DFT results

Formula & Space group & Functional & ρ [g/cm3] & Decomposition energy ΔE_d (compound minus competing phases) [meV atom⁻¹] & Cohesive energy per atom [eV atom⁻¹] & Electronic DOS g(E_F) [per eV per atom] \\
\hline
ordered Hf0.25Ti0.75B2 & No. 191 & r²SCAN & 6.38 & 9 & 6.92 & 0.12 \\